Simulation summary

| Formula | Space group | System | Functional | Total spin magnetic moment of the cell [Bohr magnetons] | Largest on-site spin moment [Bohr magnetons] |
|---|---|---|---|---|---|
| Ge3Si3N8 | R3 | neutral Si vacancy, 28-atom cell | vdW-DF-cx | 4 | 0.613 |